Simulation summary

Calculations on a near-interface Si dangling bond with two Si and one O back-bonds at SiO2 on Si-strained Si0.75Ge0.25(001) (0.7 Å into the Si0.75Ge0.25 from interface 2, total charge 0, reaction: Si• + H2 → Si-H + H) with HISS (remark: one path at one site in one model; the released atom ends up bonded, not free; the same calculation in HSE06 missed its lab check) yield a forward barrier of 0.62 eV, a reverse barrier of 0.61 eV and a reaction energy (final less initial state) of 0.01 eV.

With RPBE, we obtain for a Si₃≡C• centre near the nitrided SiO2/4H-SiC interfaces on the polar faces (0.9 Å into the 4H-SiC from interface 2, the C face, (000-1), of 4H-SiC against nitrided SiO2, total charge 0, reaction: C• + H2 → C-H + H) (remark: one path at one site in one model; the same calculation in HSE06 missed its lab check) a forward barrier of 0.04 eV, a reverse barrier of 0.00 eV and a reaction energy (final less initial state) of 0.04 eV.

With r²SCAN, we obtain for O-vacancy defect near the interface of an amorphous Al2O3 film on amorphous InGaZnO4 (5.1 Å into the amorphous Al2O3 from interface 2, total charge +1, reaction: H in the O vacancy → the vacancy + H on a nearby anion) (remark: one path at one site in one model; not checked against measurements) a forward barrier of 2.02 eV, a reverse barrier of 0.38 eV and a reaction energy (final less initial state) of 1.63 eV.

Calculations on a Si-centred dangling bond with O₂Si back-bonds near the interface of SiO2 on Si(001), model #2 (0.9 Å into the amorphous SiO2 from interface 1, total charge 0, reaction: Si-H → H in one of that atom's back bonds) with r²SCAN (remark: one path at one site in one model; the bonds that change differ from those named; the same calculation in HSE06 missed its lab check) yield a forward barrier of 2.43 eV, a reverse barrier of 1.14 eV and a reaction energy (final less initial state) of 1.29 eV.